First-principles data

At the r²SCAN+rVV10 level, NaInSn2 in P2_12_12_1, #19 shows a volumetric mass density of 5.28 g cm⁻³, a formation energy ΔEcp relative to the most competing phases of 5 meV/atom and an atomization energy per atom of 2.89 eV per atom.
At the HSEsol level, Mg4Cd11BeTe16 in I-42m, #121 shows a calculated Eg (with SOC) of 1.71 eV, a volumetric mass density of 5.33 g cm⁻³ and a formation energy ΔEcp relative to the most competing phases of 11 meV/atom.
According to the study of a defect (r²SCAN+rVV10, along one configuration coordinate), Cr on Si's site in Ag2HgSiTe2Se2 in C2 has a defect emission linewidth (FWHM) at T = 300 K of 0.24 eV and a Huang–Rhys parameter S of the defect center of 16.9.
At the r2SCAN meta-GGA level, MnFe6Ga6 in R-3m, #166 shows a shear elastic modulus of 41 GPa and a Young's modulus (Y) of 111 GPa.